DFT results

| formula | system | method | remark | bond length Hf-Cl [Å] | bond length Hf-Al (to the surface) [Å] | height above the adsorbate-free surface's top heavy atom [Å] |
|---|---|---|---|---|---|---|
| clean RuAl(110) surface | Hf atom (bonded to 4 Cl, and to Al of the surface) of intact adsorbed HfCl4, coverage 1.00 per nm² | r2SCAN+rVV10 | at best metastable, as a reacted form is lower | 2.46 | 2.57 | 2.2 |